Simulation summary

Crystal, Symmetry, Case, Functional, Median mean free path Λ of thermal energy carriers [nm], Median heat-carrier speed [km/s], Median phonon scattering time for heat-carrying modes [ps]
LaYO2(CN2), No. 156, for T = 300 K, DFT (r2SCAN), 16, 2.9, 4.9
trigonal dichromium trisulfide, -, for T = 600 K, DFT (r2SCAN), 33, 3.3, 9.8
CuRhSiS4, No. 74, for T = 600 K, DFT (r2SCAN), 66, 3.5, 17
beta-FeB, Pnma, at 300 K, DFT (r2SCAN), 65, 3.7, 19
gallium zirconium iodide Ga2ZrI6, No. 148, for T = 300 K, r2SCAN+rVV10, 7.8, 1.1, 6.4
magnesium aluminum chromium sulfide Mg2Al3CrS8, No. 166, for T = 300 K, DFT (r2SCAN), 86, 3.9, 17
La4Ge3S12, No. 161, for T = 300 K, DFT (r2SCAN), 5.4, 1.7, 3.2
potassium bismuth selenide K3BiSe3, No. 198, for T = 300 K, r2SCAN+rVV10, 16, 1.3, 11
In2Se3 (diindium triselenide), No. 9, for T = 600 K, r2SCAN+rVV10, 24, 1.6, 13
D022 niobium trialuminide, -, for T = 300 K, DFT (r2SCAN), 42, 3.9, 11
Dy2O2S, P-3m1, at 600 K, DFT (r2SCAN), 28, 2.6, 10
Rb2In2As2O, C2/m, at 300 K, r2SCAN+rVV10, 25, 1.7, 13